| formula | space group | system | method | formation energy of a surface O vacancy [eV] |
|---|---|---|---|---|
| Pb3Sr2O8 | C2/m | element: O | DFT-r2SCAN | 0.96 |
| NiAl2O4 | Imma | - | r2SCAN+U | 6.60 |
| Pa2BaO6 | P-31m | element: O | DFT-r2SCAN | 6.09 |
| FeNaAs2O7 | P-1 | - | r2SCAN+U | 1.40 |